DFT results

With r2SCAN, we obtain for Cu2 Ga2 Mg1 Y1 (#164) (constrained to the MgYIr<sub>2</sub>Ga<sub>2</sub> lattice) an avg. NN distance r<sub>NN</sub> of 2.648 Å and a mean bond length between the Cu site and its 7 nearest neighbours of 2.671 Å. With HSE06, we obtain for Au1 O4 P1 (#82) (constrained to the AuAsO<sub>4</sub> lattice) an avg. NN distance r<sub>NN</sub> of 1.619 Å and a mean bond length between the P site and its 4 nearest neighbours of 1.545 Å. With r2SCAN+D3(BJ), we obtain for Bi1 Sb3 Se1 Te5 (#6) (constrained to the InSb<sub>3</sub>SeTe<sub>5</sub> lattice) an avg. NN distance r<sub>NN</sub> of 2.981 Å and a mean bond length between the Bi site and its 6 nearest neighbours of 3.090 Å. With PBEsol, we obtain for Cd3 Pb1 Se2 Te2 (#8) (constrained to the PbGe<sub>3</sub>Se<sub>2</sub>Te<sub>2</sub> lattice) an avg. NN distance r<sub>NN</sub> of 2.895 Å and a mean first-shell distance at the Cd site of 2.905 Å. With r2SCAN+D3(BJ), we obtain for ordered GeS<sub>1.25</sub>Se<sub>0.75</sub> (#6) (constrained to the Pt<sub>4</sub>S<sub>5</sub>Se<sub>3</sub> lattice) an avg. NN distance r<sub>NN</sub> of 2.455 Å and a mean bond length between the Ge site and its 6 nearest neighbours of 2.491 Å. Calculations on Nb1 Ni1 P2 (#194) (constrained to the NiMoP<sub>2</sub> lattice) with r2SCAN yield an avg. NN distance r<sub>NN</sub> of 2.318 Å and a mean bond length between the Nb site and its 8 nearest neighbours of 2.575 Å. With r2SCAN, we obtain for Be1 Cd4 Te5 (#160) (+2% strain along [0001], no Poisson relaxation) an avg. NN distance r<sub>NN</sub> of 2.739 Å, a shortest Te–neighbor distance in the first coordination shell of 2.450 Å and a distance from Te to its farthest first-shell neighbor of 2.860 Å. Calculations on wurtzite BeO (+2% strain along [11-20], no Poisson relaxation) with r2SCAN yield an avg. NN distance r<sub>NN</sub> of 1.651 Å, a shortest Be–neighbor distance in the first coordination shell of 1.651 Å and a distance from Be to its farthest first-shell neighbor of 1.662 Å. With r2SCAN, we obtain for Co1 Cr1 Fe4 (#216) (constrained to the CrFe<sub>4</sub>Pd lattice) an avg. NN distance r<sub>NN</sub> of 2.551 Å and a mean bond length between the Co site and its 16 nearest neighbours of 2.870 Å. Calculations on Ag2 Br6 Ca1 Pb1 (#146) (constrained to the Na<sub>2</sub>CaPbBr<sub>6</sub> lattice) with HSE06 yield an avg. NN distance r<sub>NN</sub> of 2.859 Å and a mean bond length between the Ag site and its 6 nearest neighbours of 3.002 Å. Calculations on C4 Ge3 Ti1 (#156) (constrained to the TiSi<sub>3</sub>C<sub>4</sub> lattice) with r2SCAN yield an avg. NN distance r<sub>NN</sub> of 1.916 Å and a mean bond length between the Ge site and its 4 nearest neighbours of 1.915 Å. With PBEsol, we obtain for AuMnS2 (R-3m) (on the lattice of AuCoS2) an avg. NN distance r<sub>NN</sub> of 2.237 Å and a mean bond length between the Mn site and its 6 nearest neighbours of 2.251 Å. Calculations on As2 Li4 Sr1 (#166) (constrained to the Li<sub>4</sub>SrP<sub>2</sub> lattice) with r2SCAN yield an avg. NN distance r<sub>NN</sub> of 2.604 Å and a mean bond length between the As site and its 7 nearest neighbours of 2.601 Å. With HSE06, we obtain for As2 In2 K1 O1 Rb1 (#8) ([010]–[100] shear strain: +2.25%) an avg. NN distance r<sub>NN</sub> of 2.524 Å, a shortest K–neighbor distance in the first coordination shell of 2.945 Å and a distance from K to its farthest first-shell neighbor of 2.947 Å. With r2SCAN, we obtain for anti-CdI2-type Ti<sub>2</sub>O ([11-20]–[1-100] shear strain: +3%) an avg. NN distance r<sub>NN</sub> of 2.115 Å, a shortest O–neighbor distance in the first coordination shell of 2.115 Å and a distance from O to its farthest first-shell neighbor of 2.166 Å. With r2SCAN, we obtain for Ti2Cu3 (C2/m) (on the lattice of Ti2Pd3) an avg. NN distance r<sub>NN</sub> of 2.690 Å and a mean bond length between the Cu site and its 12 nearest neighbours of 2.785 Å.